DFT results

Within DFT-r2SCAN, As substituting for Se in Ca2SeTe (P4/mmm) (10% As) is found to have a unit-cell parameter a of 4.370 Å, a cell parameter along the c axis of 6.187 Å, an avg. dopant–NN distance (6 neighbors) of 3.132 Å and a relative change in volume per atom of 0.342 %. Within DFT-r2SCAN, a Cl-for-Se substitution (site 1 of 2) in Cd5SSe2Te2 (Cm, No. 8) (sublattice concentration 1/6) is found to have a unit-cell parameter a of 14.71 Å, a lattice constant b of 4.462 Å, a cell parameter along the c axis of 10.86 Å, an avg. dopant–NN distance (4 neighbors) of 2.831 Å and a relative change in volume per atom of 1.516 %. Within DFT-r2SCAN, a Sb-for-S substitution (site 1 of 3) in 6H-zinc monosulfide (sublattice concentration 1/24) is found to have a unit-cell parameter a of 3.821 Å, a cell parameter along the c axis of 18.88 Å, an avg. dopant–NN distance (4 neighbors) of 2.542 Å and a relative change in volume per atom of 1.644 %. Within DFT-r2SCAN, a Ca-for-Ba substitution in Ba4O3 (P-43m, No. 215) (sublattice concentration 1/16) is found to have a unit-cell parameter a of 6.012 Å, an avg. dopant–NN distance (3 neighbors) of 2.279 Å and a relative change in volume per atom of -2.395 %. Sr2MgBi2 (Cmc21) was studied in DFT-HSE06, where its unit-cell parameter a equals 4.870 Å, its lattice constant b equals 18.18 Å, its cell parameter along the c axis equals 8.105 Å, its volumetric mass density equals 5.715 g cm⁻³, its average nearest-neighbor distance ⟨dNN⟩ equals 3.116 Å and its shortest interatomic distance equals 2.908 Å. A Ba-for-K substitution (next to 3 As, 6 K and 1 P) in K4ZnAsP (R3m, No. 160) (sublattice concentration 1/16) was studied in DFT-r2SCAN, where its unit-cell parameter a equals 5.691 Å, its cell parameter along the c axis equals 26.43 Å, its avg. dopant–NN distance (10 neighbors) equals 3.729 Å and its relative change in volume per atom equals 0.029 %. B substituting for Ge (site 4 of 5) in SnGe9 (Cm) (1 in 27) was studied in DFT-PBEsol, where its unit-cell parameter a equals 6.968 Å, its lattice constant b equals 20.18 Å, its cell parameter along the c axis equals 4.023 Å, its avg. dopant–NN distance (4 neighbors) equals 2.133 Å and its relative change in volume per atom equals -3.605 %. A Ca-for-Ba substitution (site 2 of 3) in Ba5Hf4S13 (I4/mmm, No. 139) (sublattice concentration 1/10) was studied in DFT-r2SCAN, where its unit-cell parameter a equals 4.984 Å, its cell parameter along the c axis equals 45.61 Å and its relative change in volume per atom equals -0.098 %.